- sillimanite (Al2SiO5) [Pnma], Li substituting for Al (4-fold site), 1 in 8: LDA net spin moment of the cell 2.001 μB, largest spin moment on one atom 0.542 μB
- In3AlAs2Sb2 [Cm], Te substituting for Sb (site 3 of 4), 1 in 8: r2SCAN (remark: doubtful) substitution energy 0.03 eV
- AuAgLa3 [#63]: BEEF-vdW volume 30.1 Å³ per atom
- Ga2In4N3As3 [#156]: r2SCAN+D4 density of states within about 0.4 eV of the Fermi level 0.117 states/eV per atom
- Al3AuZr2 [#166], neutral Al-on-Au antisite defect, 48-atom simulation cell: HSE06 density of states within about 0.4 eV of the Fermi level 0.500 states/eV per atom
- Nb3Ir [Pm-3n], Lu substituting for Ir, 25% Lu: HSE06 density of states within about 0.4 eV of the Fermi level 0.644 states/eV per atom
- BaSi2 [R-3m], La substituting for Ba, 1 in 8: TPSS (remark: doubtful: it includes the strain energy of another functional's geometry) substitution energy -0.41 eV
- Pt3Rb2S4 [#69], O atom occupying a S lattice site, sublattice concentration 1/16: HSE06 lattice constant a 6.389 Å, lattice constant b 10.81 Å, lattice constant c 13.40 Å, mean distance from the doped site to its 3 nearest neighbours 2.097 Å, change in volume per atom -0.879 %
- SnHgSr [#36], La atom occupying a Sr lattice site, sublattice concentration 1/8: r2SCAN+SOC density of states within about 0.4 eV of the Fermi level 0.360 states/eV per atom
- NiK2O2, (110) thin film, approximately 11 Å thick, with Fe on the outermost Ni sites: PBEsol+SOC largest spin moment on one atom 3.206 μB, largest orbital moment on one atom, in size 0.121 μB
- Lu4NiGa12 [Im-3m], Zr substituting for Lu, 1 in 8: HSE06 (remark: doubtful) substitution energy 0.40 eV
- MoMnCo2 [P4/mmm], neutral Mo vacancy, 32-atom cell, from the pure elements: MACE-MPA-0 (machine-learned potential) formation energy 2.04 eV
- AlHf2B6 [#191]: HSE06 density of states within about 0.2 eV of the Fermi level 0.120 states/eV per atom
- (010) Sn6Mg5Ca surface [#12], 14.3 Å thick film: rev-vdW-DF2 work function 4.03 eV
- Au2IrSc [#123], neutral H interstitial defect, 32-atom cell, μ_i = μ_i(pure element): r2SCAN formation energy 0.78 eV
- Mg3Ag3Zn2 [Immm]: PET-OMat-S (machine-learned potential) lowest optical phonon at the zone centre (negative if imaginary) 21.68 cm⁻¹